Simulation summary

formula & case & method & remark & peak total electron-impact ionization cross section [Å²] & electron energy at the peak of the ionization cross section [eV] \\
\hline
gaseous SnCl(NH2) & name: amidochlorotin & binary-encounter-Bethe (BEB) theory on Hartree-Fock orbitals with an ωB97M-V threshold & not checked against measurements & 9.83 & 64 \\
gaseous V(NMe2)3 & name: tris(dimethylamido)vanadium & binary-encounter-Bethe (BEB) theory on Hartree-Fock orbitals with an ωB97M-V threshold & not checked against measurements; Hartree-Fock's electronic state may differ from DFT's & 26.9 & 77 \\